DFT results

InAl3P3As (Cm, #8), neutral In-site vacancy (V(In)), 48-atom simulation cell, with respect to the elemental phases
functional: HSE
remark: doubtful
defect formation enthalpy ΔHf: 4.88 eV